Relaxed structures from a DFT study of the reaction O-Ta(NMe2)4* → O-Ta(NMe2)2(NMeCH2)* + HNMe2 (hydrogen transfer between ligands; following O-H* + Ta(NMe2)5 → O-Ta(NMe2)4* + HNMe2; the grafted Ta is bonded to one O of the surface) on α-cristobalite SiO2(101) with 4.9 single silanols per nm²

They can include metastable forms, forms that only their symmetry keeps from distorting, and reference structures, such as a clean host or a free molecule. Many lattices were held, and may come from another functional. Learned potentials proposed many of the starting structures, and made any amorphous part.

A slab (6 C, 32 H, 3 N, 64 O, 32 Si and 1 Ta atoms), relaxed in r2SCAN+rVV10 with the first 40 atoms held:
138
Lattice="12.8567 0 0 -2.0524 12.6918 0 0 0 27.5" pbc="T T F"
H 7.08 2.814 6
H 3.353 5.987 6
H -0.375 9.16 6
H 8.755 12.333 6
H 1.73 0.184 6.474
H 10.859 3.357 6.474
H 7.132 6.53 6.474
H 3.405 9.703 6.474
O 5.86 1.102 7.332
O 2.133 4.275 7.332
O 11.262 7.448 7.332
O 7.535 10.621 7.332
Si 6.589 2.542 7.355
Si 2.862 5.715 7.355
Si -0.866 8.888 7.355
Si 8.264 12.061 7.355
Si 2.254 0.294 7.843
O 9.266 0.518 7.774
Si 11.383 3.467 7.843
O 5.539 3.691 7.774
Si 7.656 6.64 7.843
O 1.812 6.864 7.774
Si 3.929 9.813 7.843
O 10.942 10.037 7.774
O 0 2.816 7.898
O 9.129 5.989 7.898
O 5.402 9.162 7.898
O 1.675 12.335 7.898
Si 5.232 0.017 8.345
O 2.383 1.84 8.29
Si 1.505 3.19 8.345
O 11.512 5.013 8.29
Si 10.634 6.363 8.345
O 7.785 8.186 8.29
Si 6.907 9.536 8.345
O 4.058 11.358 8.29
O 7.806 2.577 8.414
O 4.078 5.75 8.414
O 0.351 8.923 8.414
O 9.48 12.096 8.414
Si 9.107 1.72 8.852
O 10.408 2.678 8.865
Si 5.377 4.889 8.854
O 6.679 5.847 8.867
Si 1.653 8.069 8.862
O 2.957 9.02 8.865
Si 10.776 11.238 8.851
O -0.774 12.19 8.867
O 5.272 0.661 9.818
O 1.526 3.833 9.824
O 10.656 7.004 9.825
O 6.909 10.165 9.83
O 5.184 4.282 10.341
O 10.534 10.67 10.343
O 8.929 1.153 10.353
O 1.476 7.542 10.384
Si 4.583 0.409 11.249
O 0.058 2.179 11.24
O 9.156 5.37 11.234
O 1.741 11.686 11.207
Si 0.854 3.591 11.265
Si 9.966 6.774 11.259
O 5.453 8.549 11.312
Si 6.244 9.964 11.284
O 3.551 1.621 11.541
O -0.152 4.811 11.598
O 8.962 7.993 11.587
O 5.248 11.195 11.59
Si 9.39 1.387 11.888
Si 5.638 4.507 11.88
Si 1.916 7.754 11.934
Si 11.044 10.873 11.866
O -0.342 10.245 12.031
O 10.855 0.772 12.165
O 9.515 2.958 12.248
O 7.116 3.918 12.158
O 5.735 6.079 12.21
O 3.381 7.142 12.219
O -1.683 12.438 12.25
O 5.727 0.449 12.389
Si 12.409 1.133 12.38
O 2.012 3.596 12.398
Si 8.66 4.321 12.373
O 11.118 6.773 12.397
Si 4.946 7.472 12.419
O 2.011 9.311 12.367
O 7.426 9.991 12.39
Si 1.174 10.698 12.37
Si 3.327 2.705 12.723
Si -0.403 5.927 12.746
Si 8.732 9.11 12.741
O 8.319 0.637 12.834
O 4.593 3.713 12.834
O 10.015 10.091 12.845
Si 5.014 12.3 12.757
O 0.847 6.947 12.853
O -0.193 1.811 13.844
O 8.891 5.005 13.84
O 1.28 11.521 13.759
O 5.229 8.037 13.916
H 3.217 0.962 14.109
O 3.001 1.91 14.108
H 6.158 8.199 14.14
H 0.725 1.777 14.154
H 9.806 4.981 14.158
O -0.745 5.193 14.163
O 8.376 8.369 14.152
O 4.807 11.562 14.168
H -0.385 4.307 14.297
H 8.702 7.468 14.269
H 1.786 11.189 14.569
H 7.744 2.166 15.029
H 6.11 2.87 15.064
H 3.628 9.165 15.146
H 1.899 8.854 15.182
C 6.856 2.315 15.648
C 2.728 9.291 15.759
Ta 4.165 11.837 15.981
N 6.321 1.048 16.072
N 2.466 10.705 16.05
H 4.195 1.18 16.338
H 0.39 10.396 16.288
H 7.128 2.929 16.516
H 5.289 9.24 16.639
H 2.842 8.699 16.678
C 5.116 0.818 16.809
C 1.237 10.854 16.818
H 1.022 11.91 16.98
H 6.911 9.692 17.173
N 5.482 11.24 17.309
C 5.841 9.83 17.377
H 1.323 10.362 17.797
H 5.156 1.075 17.877
H 7.344 11.982 17.97
H 8.024 0.404 18.152
C 6.275 12.051 18.215
H 5.624 9.412 18.37
H 6.148 11.711 19.252

A slab (6 C, 32 H, 3 N, 64 O, 32 Si and 1 Ta atoms), relaxed in r2SCAN+rVV10 with the first 40 atoms held:
138
Lattice="12.8567 0 0 -2.0524 12.6918 0 0 0 27.5" pbc="T T F"
H 7.08 2.814 6
H 3.353 5.987 6
H -0.375 9.16 6
H 8.755 12.333 6
H 1.73 0.184 6.474
H 10.859 3.357 6.474
H 7.132 6.53 6.474
H 3.405 9.703 6.474
O 5.86 1.102 7.332
O 2.133 4.275 7.332
O 11.262 7.448 7.332
O 7.535 10.621 7.332
Si 6.589 2.542 7.355
Si 2.862 5.715 7.355
Si -0.866 8.888 7.355
Si 8.264 12.061 7.355
Si 2.254 0.294 7.843
O 9.266 0.518 7.774
Si 11.383 3.467 7.843
O 5.539 3.691 7.774
Si 7.656 6.64 7.843
O 1.812 6.864 7.774
Si 3.929 9.813 7.843
O 10.942 10.037 7.774
O 0 2.816 7.898
O 9.129 5.989 7.898
O 5.402 9.162 7.898
O 1.675 12.335 7.898
Si 5.232 0.017 8.345
O 2.383 1.84 8.29
Si 1.505 3.19 8.345
O 11.512 5.013 8.29
Si 10.634 6.363 8.345
O 7.785 8.186 8.29
Si 6.907 9.536 8.345
O 4.058 11.358 8.29
O 7.806 2.577 8.414
O 4.078 5.75 8.414
O 0.351 8.923 8.414
O 9.48 12.096 8.414
Si 9.107 1.721 8.851
O 10.409 2.677 8.864
Si 5.377 4.89 8.857
O 6.68 5.846 8.867
Si 1.649 8.068 8.859
O 2.957 9.016 8.866
Si 10.777 11.239 8.853
O -0.774 12.19 8.866
O 5.273 0.63 9.836
O 1.533 3.843 9.817
O 10.658 7.005 9.824
O 6.936 10.16 9.83
O 10.545 10.676 10.348
O 8.928 1.155 10.351
O 5.178 4.304 10.353
O 1.434 7.542 10.375
O 0.091 2.154 11.216
O 9.16 5.361 11.224
Si 4.605 0.371 11.278
Si 0.862 3.58 11.253
Si 9.972 6.764 11.258
O 5.465 8.522 11.267
Si 6.26 9.937 11.274
O 1.745 11.658 11.251
O 3.583 1.591 11.577
O -0.165 4.779 11.591
O 8.969 7.981 11.595
O 5.268 11.173 11.571
Si 9.399 1.387 11.884
Si 5.637 4.513 11.895
Si 1.896 7.722 11.919
Si 11.043 10.869 11.877
O 10.87 0.777 12.144
O 3.368 7.099 12.125
O -0.347 10.23 12.056
O 7.117 3.923 12.152
O 9.516 2.958 12.252
O 5.73 6.082 12.261
O -1.674 12.433 12.271
O 5.748 0.381 12.424
Si 12.422 1.132 12.369
O 2.028 3.597 12.374
Si 8.661 4.321 12.37
O 11.126 6.754 12.394
Si 4.915 7.471 12.378
O 2.002 9.269 12.387
O 7.415 9.947 12.407
Si 1.172 10.661 12.403
Si 3.331 2.702 12.726
Si -0.408 5.891 12.745
O 8.339 0.624 12.828
O 4.6 3.702 12.847
Si 8.739 9.088 12.759
O 10.002 10.096 12.847
Si 5.063 12.257 12.761
O 0.852 6.9 12.851
O -0.192 1.846 13.819
O 8.888 5.018 13.831
O 1.289 11.46 13.809
O 5.07 8.115 13.86
H 3.135 0.974 14.12
H 0.725 1.825 14.135
O 2.953 1.928 14.115
H -0.447 4.232 14.249
H 9.798 4.986 14.162
O -0.75 5.144 14.154
H 8.667 7.416 14.248
O 8.429 8.349 14.176
H 5.952 8.386 14.151
O 4.935 11.489 14.161
H 1.776 11.091 14.611
H 5.035 0.456 15.021
H 3.101 8.731 15.104
H 1.351 8.865 15.338
H 6.026 1.876 15.361
C 5.447 1.068 15.834
C 2.327 9.07 15.801
Ta 4.401 11.143 15.983
N 2.473 10.504 16.086
H 5.198 7.647 16.266
H 4.597 1.518 16.363
H 0.458 10.789 16.645
N 6.269 0.259 16.724
H 6.848 8.141 16.716
H 2.404 8.47 16.718
N 5.423 9.682 16.717
C 5.78 8.301 16.918
C 1.468 10.956 17.044
H 1.59 12.022 17.245
H 7.48 1.844 17.383
C 5.838 10.761 17.549
H 6.886 11.077 17.459
C 6.851 1.039 17.788
H 5.594 8.014 17.962
H 1.545 10.413 17.997
H 7.462 0.403 18.426
H 6.069 1.511 18.4
H 5.514 10.709 18.598

A slab (6 C, 32 H, 3 N, 64 O, 32 Si and 1 Ta atoms), relaxed in r2SCAN+rVV10 with the first 40 atoms held:
138
Lattice="12.8567 0 0 -2.0524 12.6918 0 0 0 27.5" pbc="T T F"
H 7.08 2.814 6
H 3.353 5.987 6
H -0.375 9.16 6
H 8.755 12.333 6
H 1.73 0.184 6.474
H 10.859 3.357 6.474
H 7.132 6.53 6.474
H 3.405 9.703 6.474
O 5.86 1.102 7.332
O 2.133 4.275 7.332
O 11.262 7.448 7.332
O 7.535 10.621 7.332
Si 6.589 2.542 7.355
Si 2.862 5.715 7.355
Si -0.866 8.888 7.355
Si 8.264 12.061 7.355
Si 2.254 0.294 7.843
O 9.266 0.518 7.774
Si 11.383 3.467 7.843
O 5.539 3.691 7.774
Si 7.656 6.64 7.843
O 1.812 6.864 7.774
Si 3.929 9.813 7.843
O 10.942 10.037 7.774
O 0 2.816 7.898
O 9.129 5.989 7.898
O 5.402 9.162 7.898
O 1.675 12.335 7.898
Si 5.232 0.017 8.345
O 2.383 1.84 8.29
Si 1.505 3.19 8.345
O 11.512 5.013 8.29
Si 10.634 6.363 8.345
O 7.785 8.186 8.29
Si 6.907 9.536 8.345
O 4.058 11.358 8.29
O 7.806 2.577 8.414
O 4.078 5.75 8.414
O 0.351 8.923 8.414
O 9.48 12.096 8.414
Si 9.108 1.722 8.847
O 10.408 2.679 8.865
Si 5.377 4.889 8.855
O 6.679 5.847 8.867
Si 1.652 8.068 8.862
O 2.958 9.018 8.866
Si 10.776 11.238 8.851
O -0.774 12.189 8.868
O 5.279 0.655 9.821
O 1.536 3.83 9.826
O 10.66 7.006 9.824
O 6.904 10.16 9.835
O 8.936 1.147 10.345
O 5.186 4.288 10.345
O 10.524 10.67 10.341
O 1.464 7.536 10.38
O 0.076 2.162 11.234
O 9.151 5.371 11.222
O 1.758 11.664 11.2
Si 4.592 0.389 11.251
Si 0.869 3.576 11.268
Si 9.97 6.769 11.256
O 5.462 8.536 11.321
Si 6.25 9.953 11.294
O 3.557 1.598 11.546
O -0.144 4.789 11.602
O 8.969 7.987 11.593
O 5.256 11.179 11.625
Si 9.407 1.392 11.874
Si 5.641 4.499 11.887
Si 1.909 7.741 11.93
Si 11.051 10.862 11.86
O -0.336 10.228 11.999
O 10.867 0.769 12.157
O 9.533 2.965 12.227
O 7.123 3.913 12.158
O 5.733 6.069 12.237
O 3.374 7.118 12.192
O -1.673 12.426 12.254
O 5.735 0.435 12.394
Si 12.422 1.121 12.375
O 2.023 3.573 12.404
Si 8.667 4.319 12.362
O 11.12 6.753 12.395
Si 4.931 7.46 12.419
O 2.011 9.292 12.37
O 7.435 9.98 12.399
Si 1.175 10.684 12.367
Si 3.339 2.681 12.73
Si -0.401 5.908 12.746
Si 8.743 9.103 12.747
O 8.332 0.656 12.822
O 4.604 3.691 12.838
O 10.025 10.085 12.848
Si 5.034 12.311 12.767
O 0.848 6.927 12.852
O -0.186 1.803 13.84
O 8.906 4.996 13.832
O 1.275 11.49 13.759
O 5.176 8.039 13.92
H 3.221 0.929 14.106
O 3.025 1.883 14.118
H 9.826 4.982 14.136
H 6.103 8.202 14.15
H 0.73 1.762 14.155
O -0.748 5.17 14.161
O 8.395 8.364 14.162
O 4.875 11.64 14.214
H -0.397 4.279 14.284
H 8.714 7.459 14.27
H 1.82 11.086 14.548
H 7.596 2.187 15.246
H 2.893 8.592 15.358
H 8.339 0.686 15.811
N 2.564 10.612 15.833
H 5.277 2.72 15.943
H 1.235 8.98 15.864
C 2.295 9.198 16.045
Ta 4.215 11.73 16.033
C 7.643 1.488 16.092
H 5.219 9.172 16.104
N 6.319 0.954 16.418
H 1.357 12.257 16.514
H 6.852 9.439 16.737
C 5.386 2.002 16.767
C 2.197 11.618 16.799
H 4.41 1.576 16.989
H 8.074 2.01 16.956
C 5.783 9.519 16.979
H 2.53 8.9 17.077
N 5.415 10.887 17.323
H 5.743 2.554 17.648
H 5.558 8.831 17.805
H 2.112 11.261 17.833
H 7.199 11.391 18.328
C 6.11 11.407 18.481
H 5.799 12.435 18.676
H 5.889 10.805 19.373

A slab (6 C, 32 H, 3 N, 64 O, 32 Si and 1 Ta atoms), relaxed in r2SCAN+rVV10 with the first 40 atoms held:
138
Lattice="12.8567 0 0 -2.0524 12.6918 0 0 0 27.5" pbc="T T F"
H 7.08 2.814 6
H 3.353 5.987 6
H -0.375 9.16 6
H 8.755 12.333 6
H 1.73 0.184 6.474
H 10.859 3.357 6.474
H 7.132 6.53 6.474
H 3.405 9.703 6.474
O 5.86 1.102 7.332
O 2.133 4.275 7.332
O 11.262 7.448 7.332
O 7.535 10.621 7.332
Si 6.589 2.542 7.355
Si 2.862 5.715 7.355
Si -0.866 8.888 7.355
Si 8.264 12.061 7.355
Si 2.254 0.294 7.843
O 9.266 0.518 7.774
Si 11.383 3.467 7.843
O 5.539 3.691 7.774
Si 7.656 6.64 7.843
O 1.812 6.864 7.774
Si 3.929 9.813 7.843
O 10.942 10.037 7.774
O 0 2.816 7.898
O 9.129 5.989 7.898
O 5.402 9.162 7.898
O 1.675 12.335 7.898
Si 5.232 0.017 8.345
O 2.383 1.84 8.29
Si 1.505 3.19 8.345
O 11.512 5.013 8.29
Si 10.634 6.363 8.345
O 7.785 8.186 8.29
Si 6.907 9.536 8.345
O 4.058 11.358 8.29
O 7.806 2.577 8.414
O 4.078 5.75 8.414
O 0.351 8.923 8.414
O 9.48 12.096 8.414
Si 9.107 1.72 8.852
O 10.408 2.678 8.865
Si 5.377 4.889 8.853
O 6.679 5.847 8.867
Si 1.652 8.068 8.861
O 2.957 9.02 8.865
Si 10.776 11.239 8.851
O -0.774 12.19 8.867
O 5.274 0.657 9.821
O 1.533 3.836 9.822
O 10.656 7.003 9.825
O 6.907 10.165 9.83
O 5.182 4.282 10.34
O 10.537 10.67 10.343
O 8.928 1.151 10.352
O 1.471 7.54 10.382
O 0.065 2.173 11.228
O 9.157 5.367 11.234
O 1.75 11.679 11.214
Si 4.592 0.403 11.256
Si 0.857 3.588 11.26
Si 9.968 6.771 11.259
O 5.455 8.545 11.31
Si 6.246 9.961 11.286
O 3.558 1.612 11.55
O -0.153 4.805 11.588
O 8.965 7.99 11.589
O 5.248 11.187 11.602
Si 9.393 1.383 11.886
Si 5.639 4.505 11.877
Si 1.914 7.742 11.932
Si 11.046 10.872 11.866
O -0.339 10.245 12.032
O 10.861 0.771 12.158
O 9.516 2.955 12.246
O 7.116 3.913 12.152
O 5.739 6.077 12.21
O 3.381 7.131 12.205
O -1.678 12.438 12.251
O 5.734 0.44 12.397
Si 12.414 1.133 12.373
O 2.013 3.593 12.393
Si 8.66 4.317 12.371
O 11.121 6.768 12.395
Si 4.944 7.467 12.414
O 2.01 9.299 12.371
O 7.43 9.987 12.389
Si 1.178 10.688 12.37
Si 3.329 2.705 12.723
Si -0.404 5.915 12.742
Si 8.735 9.108 12.743
O 8.328 0.632 12.835
O 4.594 3.713 12.832
O 10.018 10.09 12.845
Si 5.023 12.293 12.771
O 0.849 6.932 12.851
O -0.188 1.822 13.832
O 8.888 4.996 13.84
O 1.283 11.51 13.763
O 5.21 8.033 13.913
H 3.228 0.978 14.129
H 0.73 1.79 14.142
O 2.996 1.921 14.113
H 6.135 8.199 14.149
H 9.802 4.972 14.159
O -0.75 5.168 14.151
O 8.38 8.37 14.155
O 4.827 11.566 14.187
H -0.403 4.275 14.271
H 8.712 7.473 14.279
H 1.8 11.194 14.561
H 7.724 2.181 14.973
H 6.095 2.896 15.001
H 1.999 8.914 15.097
H 3.726 9.204 15.251
C 6.834 2.337 15.589
C 2.767 9.32 15.772
N 6.291 1.075 16.017
Ta 4.166 11.86 15.999
N 2.491 10.723 16.097
H 0.403 10.43 16.249
H 4.179 1.211 16.363
H 7.108 2.95 16.458
H 2.781 8.692 16.673
C 5.118 0.857 16.805
C 1.236 10.866 16.819
H 1.03 11.92 16.998
N 5.466 11.33 17.376
H 8.496 0.492 17.535
H 4.774 9.332 17.453
H 6.504 9.532 17.764
H 1.284 10.35 17.787
H 7.495 11.768 17.756
H 5.201 1.139 17.863
C 5.515 9.983 17.924
C 6.496 12.179 17.955
H 5.316 9.991 19.005
H 6.374 12.248 19.045
